Computed values

Crystal; Space group; System; Method; Computed band gap Eg [eV]; experiment
orthorhombic YInTe2; Amm2; -; HSE06 hybrid DFT; 0.33; -
hexagonal SrCdSn; P63mc; -; DFT (PBEsol); 0.00; -
rock-salt YAs; Fm-3m; -; OFR2; 0.00; -
tetragonal ScPt5P; P4/mmm; -; HSE06 hybrid DFT; 0.00; -
InSbGeTe4; R3m; +2% biaxial strain in the (0001) plane; TASK; 0.53; -
tetragonal BaCuSn3; I4mm; -0.5% biaxial strain in the (100) plane; DFT-LDA; 0.00; -
BN; F-43m; +3% shear strain between [110] and [001]; HSE06 hybrid DFT; 5.83; unstrained BN (cubic, F-43m): band gap 6.0 eV
wurtzite magnesium selenide; -; +1.5% uniaxial strain along [11-20]; DFT-LDA; 2.50; unstrained MgSe (zincblende, F-43m): band gap 4.0 eV